First-principles data

Calculations on ordered Sn₁.₅Si₂.₅GeC₃ (P3m1) with r²SCAN+rVV10 (remark: doubtful: a label or description may not fit the structure that was computed) yield a largest Si–ligand distance in the first coordination shell of 1.999 Å.

Calculations on WSi₂ (Pnma) (under biaxial strain of +1.6% in the (001) plane) with DFT (r2SCAN) yield a largest Si–ligand distance in the first coordination shell of 2.994 Å and a (001) out-of-plane strain of -0.660 %.

With DFT (PBEsol), we obtain for Co₂RuGeSi₂ (Amm2) (+1% uniaxial strain parallel to [001]) a largest Si–ligand distance in the first coordination shell of 2.891 Å and a strain averaged over the two transverse directions of -0.356 %.

Calculations on ordered Ge₆.₅Si₀.₅C (Cm) (-3% uniaxial strain parallel to [001]) with DFT (r2SCAN) yield a largest Si–ligand distance in the first coordination shell of 2.409 Å and a strain averaged over the two transverse directions of 0.576 %.

With DFT (r2SCAN), we obtain for ordered Hf₀.₅Zr₁.₅MoSi₂ (Amm2) a largest Si–ligand distance in the first coordination shell of 2.795 Å.

Calculations on Cu₂SiSe₃ (Cc) (under biaxial strain of +1.5% in the (010) plane) with DFT (r2SCAN) yield a largest Si–ligand distance in the first coordination shell of 2.435 Å and a (010) out-of-plane strain of -1.053 %.

Calculations on VCoSi (Pnma) with DFT (r2SCAN) yield a largest Si–ligand distance in the first coordination shell of 2.534 Å.

Calculations on NiTi₂ZrSi₄ (Pm) (under biaxial strain of -1.2% in the (001) plane) with DFT (PBEsol) yield a largest Si–ligand distance in the first coordination shell of 2.749 Å and a (001) out-of-plane strain of 2.235 %.

Calculations on PtNiPdSi₂ (Pmc2₁) (under biaxial strain of +1.2% in the (100) plane) with DFT (r2SCAN) yield a largest Si–ligand distance in the first coordination shell of 2.994 Å and a (100) out-of-plane strain of -1.637 %.

Calculations on SnSi₄C (Imm2) (under biaxial strain of -1.2% in the (001) plane) with DFT (r2SCAN) yield a largest Si–ligand distance in the first coordination shell of 2.520 Å and a (001) out-of-plane strain of 1.061 %.

With DFT (r2SCAN), we obtain for Ni₂PtTiSi₄ (Pm) (-2% uniaxial strain parallel to [001]) a largest Si–ligand distance in the first coordination shell of 2.657 Å and a strain averaged over the two transverse directions of 0.739 %.

Calculations on PbY₆Ge₃Si₄ (P1) (under biaxial strain of -1.5% in the (001) plane) with DFT (r2SCAN) yield a largest Si–ligand distance in the first coordination shell of 2.414 Å and a (001) out-of-plane strain of 1.111 %.